Calculated properties

Q: What does DFT (PBEsol) give for the (10-10) surface plane of Al2GaNi4Y (#166) (3.5 Å thick film)?
A: The density of states within about 0.2 eV of the Fermi energy is 0.719 states/eV per atom.

Q: What does DFT (PBEsol) give for NbWMo2 (F-43m)?
A: The density of states within about 0.2 eV of the Fermi energy is 0.431 states/eV per atom, the average electron speed at the Fermi level is 7.406 10⁵ m/s, the G_H is 116.0 GPa, the E_VRH is 303.8 GPa, the second-order elastic constant C11 is 466.4 GPa and the second-order elastic constant C12 is 165.0 GPa.

Task: estimate the r2SCAN+SOC result for the (001) surface plane of Ge3Sc (#63) (5.7 Å thick film) (remark: doubtful).
Answer: density of states within about 0.2 eV of the Fermi energy 0.583 states/eV per atom

Task: estimate the r2SCAN meta-GGA result for a (001)-oriented slab of AgInSr3 (~11 Å thick ({110} of the parent tetragonal lattice)) (remark: doubtful).
Answer: density of states within about 0.2 eV of the Fermi energy 0.893 states/eV per atom

Task: estimate the HSE06 hybrid DFT result for the (001) surface of Ru2Ni (Cmcm) (8.4 Å film).
Answer: density of states within about 0.2 eV of the Fermi energy 0.634 states/eV per atom

Q: What does r2SCAN meta-GGA give for the (10-10) surface plane of AgAu5 (#189) (4.3 Å thick film)?
A: The density of states within about 0.2 eV of the Fermi energy is 0.231 states/eV per atom.

Task: estimate the rev-vdW-DF2 result for the (110) surface plane of Ba3Ga2 (#15) (12.3 Å thick film).
Answer: density of states within about 0.2 eV of the Fermi energy 0.859 states/eV per atom

Task: estimate the HSE06 hybrid DFT result for the (001) surface plane of Cu2V (#139) (11.3 Å thick film).
Answer: density of states within about 0.2 eV of the Fermi energy 0.864 states/eV per atom

Q: What does r2SCAN+SOC give for Mo4V3 (#139)?
A: The density of states within about 0.2 eV of the Fermi energy is 0.566 states/eV per atom.

Task: estimate the r2SCAN+D3(BJ)-ATM+SOC result for the (110) surface plane of PdPt4Ti5 (#123) (7.9 Å thick film).
Answer: density of states within about 0.2 eV of the Fermi energy 1.142 states/eV per atom

Task: estimate the HSE12s result for the (11-20) surface plane of TaTiW (#156) (4.5 Å thick film).
Answer: density of states within about 0.2 eV of the Fermi energy 1.220 states/eV per atom

Task: estimate the r2SCAN+SOC result for MoPdTa2 (#123).
Answer: density of states within about 0.2 eV of the Fermi energy 0.782 states/eV per atom and average electron speed at the Fermi level 4.121 10⁵ m/s